## NiPd3In4 [Im-3m]
GGA-PBEsol results
K0: 139 GPa

## RbInSnBr6 [P312]
MACE-MPA-0 (machine-learned potential) results
K0: 10 GPa

## HfTi2Re [Immm]
GGA-PBEsol results
K0: 150 GPa

## TiSnPtS6 [P3m1]
HSE06+D3(BJ) results
K0: 52 GPa